Calculated properties

## Ba3YB9O18 (P6_3/m)
r2SCAN results
bulk modulus: 58 GPa

## Yb2Au3Sn2 (R-3m)
r²SCAN+rVV10 results
bulk modulus: 83 GPa